Ba$_{2}$Mg$_{2}$Sb$_{3}$ (C2/m), +0.5% strain applied along the [001] axis by DFT (r2SCAN) => hole effective mass (harmonic mean over directions) 0.447 m₀, strain energy per atom 0.150 meV/atom, uniaxial normal stress (compression negative) 0.315 GPa
NaLa$_{2}$TlSe$_{3}$S (C2/m), ordered C2/m structure with 42% unlike-atom pairs by DFT (r2SCAN) => enthalpy of formation -1.86 eV/atom